At the HSE06 on r2SCAN geometries level, a Zn atom (bonded to 4 O; 3.13 Å from the defect) at an O vacancy (charge +2; the missing O was bonded to 2 In and 2 Zn; nearest metals In at 2.0 Å, Zn at 2.5 Å, In at 2.6 Å, Zn at 3.1 Å and Zn at 3.3 Å) in low-density amorphous InGaZnO4 (5.53 g/cm³) (remark: such values missed their lab check; a learned potential made the glass; includes a lasting rearrangement of the glass; the sign means little, as η is near 1) shows a ⁶⁷Zn C_Q of -18.9 MHz.